Formula	Symmetry	System	Theory	Remark	Result
AgTi	#227	-	SCAN	doubtful: it includes the strain energy of another functional's geometry	E − E(R-3m ordering) 38.84 meV per atom
ordered Cd$_2$Mn$_3$Te$_{0.5}$S$_{1.5}$Se$_3$	#6	moments aligned ferromagnetically	DFT-r2SCAN	-	largest local spin magnetic moment μ$_{spin}$ 4.477 Bohr magnetons